DFT results

| Compound | Space group | Method | Calculated electronic band gap [eV] | lab value |
|---|---|---|---|---|
| BaTa2O6 | C2/m | HSE06 hybrid DFT | 5.60 | BaTa2O6 (orthorhombic): band gap 4.1 eV |